Relaxed structures from a DFT study of a neutral As atom on N's site in clean InN(0001)-2×2 with In adatoms

They can include metastable forms and reference structures, such as a clean host or a free molecule. Learned potentials proposed many of the starting structures, and made any amorphous part.

A slab (AsB3F9H9In63N59, net moment 1 μB), relaxed in r2SCAN+rVV10 with the first 45 atoms held:
144
Lattice="12.2549 0 0 -6.1275 10.6131 0 0 0 30" pbc="T T F"
F 0.753 0.077 6
F 2.754 1.078 6
F 8.748 2.382 6
F 6.88 3.615 6
F 8.882 4.616 6
F 2.62 5.92 6
F 0.753 7.153 6
F 2.754 8.154 6
F -3.507 9.457 6
B 2.042 0 6.457
B 8.17 3.538 6.457
B 2.042 7.075 6.457
H 8.17 0 6.987
H -1.021 1.769 6.987
H 5.106 1.769 6.987
H 2.042 3.538 6.987
H -1.021 5.307 6.987
H 5.106 5.307 6.987
H -4.085 7.075 6.987
H -1.021 8.844 6.987
H 5.106 8.844 6.987
N 2.042 0 7.997
N 8.17 0 7.997
N -1.021 1.769 7.997
N 5.106 1.769 7.997
N 2.042 3.538 7.997
N 8.17 3.538 7.997
N -1.021 5.307 7.997
N 5.106 5.307 7.997
N -4.085 7.075 7.997
N 2.042 7.075 7.997
N -1.021 8.844 7.997
N 5.106 8.844 7.997
In 4.085 0 8.685
In 10.213 0 8.685
In 1.021 1.769 8.685
In 7.149 1.769 8.685
In -2.042 3.538 8.685
In 4.085 3.538 8.685
In 1.021 5.307 8.685
In 7.149 5.307 8.685
In -2.043 7.075 8.685
In 4.085 7.075 8.685
In -5.106 8.844 8.685
In 1.021 8.844 8.685
N 10.218 0.005 10.842
N 7.19 1.757 10.82
N 4.063 3.574 10.81
N -2.049 7.073 10.841
N -2.053 10.573 10.821
N 1.032 1.777 10.859
N -2.028 3.529 10.853
N 1.022 5.304 10.853
N 7.137 5.3 10.861
N 4.087 7.075 10.853
N 7.148 8.827 10.851
N 1.012 8.863 10.858
In 5.108 1.768 11.34
In -1.019 5.305 11.55
In 5.107 8.843 11.55
In -1.006 1.768 11.577
In 2.039 3.543 11.589
In 8.179 3.535 11.561
In 5.102 5.312 11.588
In 2.036 7.085 11.552
In 8.164 7.063 11.575
In -1.022 8.836 11.584
In -4.089 10.606 11.558
In 2.05 10.611 11.588
N -0.982 1.766 13.746
N 8.261 3.584 13.737
N -1.02 5.308 13.703
N 8.154 7.044 13.742
N 2.022 7.109 13.73
N -1.022 8.738 13.747
N 5.105 8.847 13.703
N -4.175 10.56 13.731
As 5.106 1.774 13.827
N 1.957 3.59 13.756
N 5.101 5.407 13.755
N 2.134 10.563 13.754
In -1.965 3.549 14.44
In 0.975 5.37 14.444
In -2.07 7.003 14.45
In 4.052 7.15 14.441
In 7.101 8.786 14.441
In 1.053 1.764 14.484
In 7.138 5.28 14.473
In 1.007 8.866 14.485
In 4.162 10.601 14.453
In 7.48 1.77 14.569
In 3.919 3.823 14.582
In -2.211 10.326 14.552
N -2.022 3.543 16.603
N 1.011 5.317 16.608
N -2.043 7.059 16.609
N 4.079 7.096 16.603
N 7.135 8.835 16.603
N 4.099 10.609 16.614
N 1.022 1.765 16.68
N 7.22 1.77 16.719
N 4.051 3.598 16.731
N 7.153 5.312 16.667
N 1.019 8.843 16.681
N -2.083 10.544 16.69
In 5.1 1.751 17.21
In 11.199 1.77 17.335
In 2.06 7.045 17.337
In -4.066 7.11 17.325
In 2.002 3.572 17.366
In 8.223 3.558 17.353
In -1.019 5.308 17.357
In 5.1 5.365 17.353
In -1.042 8.802 17.373
In 5.108 8.845 17.357
In -4.112 10.572 17.372
In 2.09 10.599 17.368
N 5.091 1.73 19.379
N 11.177 1.767 19.521
N 8.209 3.552 19.542
N -1.011 5.3 19.459
N 5.1 5.344 19.545
N 2.069 7.025 19.523
N -4.052 7.132 19.511
N 5.096 8.846 19.459
N -4.096 10.577 19.549
N 8.187 0.012 19.565
N 2.042 3.557 19.565
N -1.048 8.821 19.551
In 0.99 1.755 19.94
In 7.175 5.349 19.948
In 1.026 8.813 19.939
In 4.121 3.53 20.133
In 7.134 1.8 20.157
In -2.068 10.576 20.346
In -2.017 3.54 20.398
In 1.014 5.314 20.403
In -2.043 7.054 20.383
In 4.074 7.097 20.401
In 7.13 8.832 20.385
In 4.096 10.609 20.399
In 5.102 1.726 22.303
In -1.025 5.318 22.366
In 5.117 8.849 22.366

A slab (AsB3F9H9In63N59), relaxed in r2SCAN+rVV10 with the first 45 atoms held:
144
Lattice="12.2549 0 0 -6.1275 10.6131 0 0 0 30" pbc="T T F"
F 0.753 0.077 6
F 2.754 1.078 6
F 8.748 2.382 6
F 6.88 3.615 6
F 8.882 4.616 6
F 2.62 5.92 6
F 0.753 7.153 6
F 2.754 8.154 6
F -3.507 9.457 6
B 2.042 0 6.457
B 8.17 3.538 6.457
B 2.042 7.075 6.457
H 8.17 0 6.987
H -1.021 1.769 6.987
H 5.106 1.769 6.987
H 2.042 3.538 6.987
H -1.021 5.307 6.987
H 5.106 5.307 6.987
H -4.085 7.075 6.987
H -1.021 8.844 6.987
H 5.106 8.844 6.987
N 2.042 0 7.997
N 8.17 0 7.997
N -1.021 1.769 7.997
N 5.106 1.769 7.997
N 2.042 3.538 7.997
N 8.17 3.538 7.997
N -1.021 5.307 7.997
N 5.106 5.307 7.997
N -4.085 7.075 7.997
N 2.042 7.075 7.997
N -1.021 8.844 7.997
N 5.106 8.844 7.997
In 4.085 0 8.685
In 10.213 0 8.685
In 1.021 1.769 8.685
In 7.149 1.769 8.685
In -2.042 3.538 8.685
In 4.085 3.538 8.685
In 1.021 5.307 8.685
In 7.149 5.307 8.685
In -2.043 7.075 8.685
In 4.085 7.075 8.685
In -5.106 8.844 8.685
In 1.021 8.844 8.685
N 0.991 1.738 10.815
N 4.126 3.54 10.809
N 0.995 5.337 10.818
N 7.149 5.31 10.848
N -2.044 7.085 10.841
N 1.007 8.856 10.848
N 4.084 10.607 10.842
N 4.082 0.011 10.863
N 7.151 1.766 10.851
N -2.022 3.534 10.862
N 4.085 7.062 10.861
N 7.137 8.834 10.852
In 2.039 3.535 11.342
In 5.115 1.77 11.58
In 11.234 1.759 11.592
In 8.177 3.54 11.553
In -1.026 5.315 11.579
In 5.119 5.306 11.586
In 2.033 7.087 11.56
In 8.167 7.073 11.56
In 5.1 8.835 11.572
In -1.025 8.854 11.579
In -4.097 10.609 11.566
In 2.038 10.61 11.56
N 5.199 1.727 13.738
N 8.197 3.544 13.727
N 5.207 5.35 13.748
N -1.108 5.369 13.737
N 8.167 7.067 13.715
N 2.028 7.186 13.731
N 5.086 8.815 13.734
N -1.032 8.87 13.744
N -4.106 10.517 13.739
N 2.037 10.605 13.715
N 11.157 1.703 13.755
As 2.033 3.518 13.826
In 4.064 0.028 14.441
In 7.225 1.761 14.445
In -2.015 3.538 14.441
In 4.064 7.048 14.446
In 7.117 8.772 14.446
In 7.225 5.314 14.487
In -2.09 7.136 14.454
In 0.992 8.912 14.487
In 4.035 10.548 14.454
In 0.854 1.476 14.627
In 4.408 3.538 14.565
In 0.861 5.589 14.555
N 4.085 0.003 16.602
N 7.162 1.768 16.606
N -2.043 3.542 16.602
N -2.052 7.087 16.612
N 4.081 7.073 16.608
N 7.14 8.828 16.606
N 4.072 10.599 16.612
N 4.155 3.54 16.697
N 7.162 5.312 16.674
N 0.986 5.37 16.689
N 1.018 8.859 16.674
N 0.985 1.708 16.794
In 2.059 3.571 17.233
In 8.184 3.514 17.336
In -1.05 8.847 17.335
In 5.104 8.841 17.342
In 8.182 0.029 17.357
In 5.131 1.739 17.366
In 11.146 1.764 17.369
In -1.06 5.313 17.366
In 5.099 5.339 17.371
In -4.07 7.103 17.357
In 2.07 7.085 17.372
In -4.048 10.535 17.371
N 2.063 3.577 19.446
N 5.106 8.846 19.445
N 8.189 0.043 19.543
N 5.114 1.752 19.463
N 11.178 1.773 19.544
N 8.189 3.511 19.519
N -1.041 5.305 19.463
N 5.084 5.324 19.55
N -4.061 7.116 19.542
N -1.056 8.849 19.518
N -4.056 10.568 19.545
N 2.066 7.065 19.55
In 1.022 1.773 19.817
In 7.163 5.312 19.938
In 1.016 8.86 19.938
In 4.078 3.532 20.289
In 1.018 5.298 20.296
In 7.151 1.785 20.374
In 10.2 3.535 20.392
In -2.032 7.086 20.372
In 4.088 7.085 20.391
In 7.138 8.849 20.377
In -2.041 10.602 20.394
In 4.092 10.607 20.375
In 5.081 1.789 22.324
In -0.997 5.297 22.323
In 5.099 8.836 22.343

A slab (AsB3F9H9In63N59, net moment 1 μB), relaxed in r2SCAN+rVV10 with the first 45 atoms held:
144
Lattice="12.2549 0 0 -6.1275 10.6131 0 0 0 30" pbc="T T F"
F 0.753 0.077 6
F 2.754 1.078 6
F 8.748 2.382 6
F 6.88 3.615 6
F 8.882 4.616 6
F 2.62 5.92 6
F 0.753 7.153 6
F 2.754 8.154 6
F -3.507 9.457 6
B 2.042 0 6.457
B 8.17 3.538 6.457
B 2.042 7.075 6.457
H 8.17 0 6.987
H -1.021 1.769 6.987
H 5.106 1.769 6.987
H 2.042 3.538 6.987
H -1.021 5.307 6.987
H 5.106 5.307 6.987
H -4.085 7.075 6.987
H -1.021 8.844 6.987
H 5.106 8.844 6.987
N 2.042 0 7.997
N 8.17 0 7.997
N -1.021 1.769 7.997
N 5.106 1.769 7.997
N 2.042 3.538 7.997
N 8.17 3.538 7.997
N -1.021 5.307 7.997
N 5.106 5.307 7.997
N -4.085 7.075 7.997
N 2.042 7.075 7.997
N -1.021 8.844 7.997
N 5.106 8.844 7.997
In 4.085 0 8.685
In 10.213 0 8.685
In 1.021 1.769 8.685
In 7.149 1.769 8.685
In -2.042 3.538 8.685
In 4.085 3.538 8.685
In 1.021 5.307 8.685
In 7.149 5.307 8.685
In -2.043 7.075 8.685
In 4.085 7.075 8.685
In -5.106 8.844 8.685
In 1.021 8.844 8.685
N 0.992 1.74 10.817
N 4.126 3.54 10.811
N 0.996 5.335 10.821
N 7.148 5.31 10.85
N -2.043 7.086 10.84
N 1.007 8.855 10.848
N 4.083 10.607 10.842
N 4.083 0.013 10.865
N 7.15 1.765 10.854
N -2.022 3.534 10.863
N 4.085 7.06 10.862
N 7.137 8.834 10.853
In 2.04 3.535 11.346
In 5.115 1.772 11.583
In 11.233 1.759 11.588
In 8.177 3.54 11.551
In -1.026 5.315 11.575
In 5.118 5.305 11.588
In 2.033 7.087 11.558
In 8.167 7.073 11.556
In 5.099 8.834 11.568
In -1.024 8.855 11.576
In -4.098 10.61 11.563
In 2.038 10.61 11.559
N 5.199 1.729 13.747
N 8.197 3.544 13.729
N -1.107 5.369 13.733
N 8.169 7.069 13.713
N 2.027 7.187 13.732
N 5.085 8.815 13.731
N -1.03 8.87 13.744
N -4.107 10.519 13.739
N 2.036 10.603 13.717
N 11.156 1.704 13.753
As 2.039 3.518 13.835
N 5.204 5.347 13.755
In 4.063 0.024 14.435
In 7.229 1.761 14.442
In -2.012 3.54 14.435
In -2.088 7.135 14.449
In 4.063 7.05 14.442
In 7.115 8.772 14.438
In 4.035 10.547 14.45
In 7.227 5.316 14.478
In 0.992 8.911 14.489
In 0.85 1.475 14.623
In 4.412 3.537 14.581
In 0.859 5.591 14.551
N 7.169 1.768 16.611
N -2.039 3.547 16.597
N -2.048 7.085 16.609
N 4.08 7.077 16.607
N 7.135 8.828 16.6
N -2.046 10.609 16.602
N 4.072 10.596 16.61
N 4.157 3.535 16.733
N 7.166 5.318 16.67
N 0.985 5.37 16.688
N 1.017 8.854 16.683
N 0.976 1.708 16.799
In 2.043 3.569 17.212
In 8.186 0.021 17.35
In 5.141 1.717 17.343
In 8.191 3.525 17.32
In -4.064 7.111 17.345
In -1.052 8.841 17.336
In 5.104 8.844 17.347
In 11.133 1.765 17.366
In -1.057 5.316 17.372
In 5.11 5.356 17.355
In 2.073 7.078 17.378
In -4.057 10.532 17.359
N 2.051 3.566 19.444
N 8.18 0.04 19.543
N 5.128 1.716 19.48
N 11.156 1.773 19.544
N 8.2 3.534 19.508
N -1.031 5.308 19.469
N -4.054 7.13 19.527
N 5.097 8.843 19.451
N -1.064 8.851 19.527
N -4.078 10.566 19.534
N 5.095 5.331 19.555
N 2.066 7.054 19.556
In 0.993 1.764 19.805
In 7.178 5.334 19.932
In 1.013 8.846 19.929
In 4.09 3.514 20.092
In 7.186 1.81 20.315
In 1.019 5.295 20.342
In -2.042 3.549 20.403
In -2.037 7.077 20.386
In 4.081 7.095 20.417
In 7.127 8.838 20.388
In -2.088 10.578 20.379
In 4.083 10.601 20.39
In 5.166 1.685 22.334
In -0.988 5.325 22.346
In 5.114 8.861 22.366
